Calculated properties

Task: estimate the r2SCAN+rVV10 result for O2 on an initially clean (100) surface of Si0.5Ge0.5 with tilted (buckled) dimers in a p(2×2) arrangement (coverage 0.82 per nm², intact) (remark: this method missed its lab check; one random arrangement of the alloy; at best metastable, as a reacted form is lower in r2SCAN+rVV10).
Answer: adsorption energy (negative if bound) -2.37 eV

Q: What does RPA@PBEsol//r2SCAN+rVV10 give for AlCl3 adsorbate on NH2-modified α-cristobalite SiO2(101) (NH2: 4.9 nm⁻²) (coverage 0.61 per nm², intact) (remark: not checked against measurements; counts from the monomer, though the vapour can be largely dimers; the surface is metastable, as it has a lower form)?
A: The adsorption energy (negative if bound) is -2.15 eV.

Q: What does r2SCAN+rVV10//rev-vdW-DF2 give for Ti(N(CH3)2)4 adsorbed on Si-terminated C49-TiSi2(021) (axes a < c < b) (remark: the same calculation in rev-vdW-DF2 missed its lab check)?
A: The adsorption energy E_ads (negative = bound) is -2.06 eV and the E_form using solid Ti and CH4, NH3 and H2 gases as references is 4.62 eV.

Task: estimate the HSE06-D3//r2SCAN+rVV10 result for O2 adsorbed on fluorinated α-Al2O3(0001), with 15.3 bridging F per nm² (coverage 0.73 per nm², intact) (remark: not checked against measurements).
Answer: adsorption energy (negative if bound) -0.10 eV

Task: estimate the r2SCAN+rVV10 result for Si(nPr)(OMe)3 adsorbed on β-Si3N4(0001) with 6.0 F and 6.0 NH per nm² (coverage 0.67 per nm², intact) (remark: not checked against measurements).
Answer: adsorption energy (negative if bound) -0.83 eV

Q: What does HSE06-D3//r2SCAN+rVV10 give for MoOCl4 adsorbed on bare anatase TiO2(101) (coverage 0.86 per nm², intact) (remark: not checked against measurements; partly dissociated, with a bond stretched by over 18%; at best metastable, as a reacted form is lower in r2SCAN+rVV10)?
A: The adsorption energy (negative if bound) is -1.86 eV.

Task: estimate the r2SCAN+rVV10//rev-vdW-DF2 result for CH3CHCH2 adsorbate on Ru/Si-terminated RuSi(110) in the CsCl structure (remark: the same calculation in rev-vdW-DF2 missed its lab check).
Answer: adsorption energy E_ads (negative = bound) -1.03 eV and formation energy relative to CH4(g) and H2(g) 2.14 eV

Task: estimate the r2SCAN+rVV10//rev-vdW-DF2 result for Si2H6* on Ru(0001) at an acac precoverage of 2.5 nm⁻² (1.59 nm² cell, acac: acetylacetonate) (remark: the same calculation in rev-vdW-DF2 missed its lab check on clean surfaces; an adsorbate has partly split; an adsorbed state may be short-lived; it may split as it lands).
Answer: adsorption energy E_ads (negative = bound) -4.65 eV